First-principles data

low-density amorphous structure of InGaZnO4 at 5.24 grams per cubic centimetre, Zn atom (bonded to 4 O; 3.01 Å from the defect) at interstitial H (charge -1; as H on metal; nearest metals In at 1.7 Å, Ga at 2.7 Å, Zn at 3.0 Å, Zn at 3.3 Å and Ga at 3.5 Å) by r²SCAN (remark: such values missed their lab check; a learned potential made the glass; usually not the lowest form at this charge) → quadrupole coupling C_Q of ⁶⁷Zn -22.6 MHz, field-gradient asymmetry η 0.10